DFT results

Zr5N2 (P-1, no. 2), neutral O interstitial, 28-atom cell by HSE06 -> DOS within ~0.4 eV of E_F 0.439 states/eV per atom
Ge9Si5 (Cm, no. 8), Sn substitutional on Si (site 2 of 5), 1 in 15 by r2SCAN -> substitutional energy 0.31 eV